DFT-r2SCAN gives amorphous gallium zinc oxide (1:5 Ga:Zn) with one O replaced by N (charge +1, as N bonded to an O, with O bonded to Zn at 1.95 Å, Zn at 1.97 Å, and N bonded to Zn at 1.91 Å, Zn at 1.95 Å, Zn at 1.96 Å) (remark: a learned potential made the glass) a bond length d(O-N) of 1.522 Å, a highest harmonic LVM wavenumber of the defect in a rigid host of 778 1/cm, an AIM charge q(O) of that atom of -0.90 e and an AIM charge q(N) of that atom of -0.85 e. DFT-r2SCAN gives N on O's site in amorphous In-Zn oxide (In:Zn = 2:1) (charge +1, as N bonded to an O, with O bonded to In at 2.21 Å, In at 2.26 Å, and N bonded to Zn at 2.01 Å, In at 2.21 Å, In at 2.31 Å) (remark: a learned potential made the glass) a bond length d(O-N) of 1.526 Å, a highest harmonic LVM wavenumber of the defect in a rigid host of 713 1/cm, an AIM charge q(O) of that atom of -0.89 e and an AIM charge q(N) of that atom of -0.84 e.